Within sX-LDA, the (010) surface of Ga2SSeTe (Cc, monoclinic) (10.3 Å film) is found to have an ionization potential (IP) of 5.8 eV.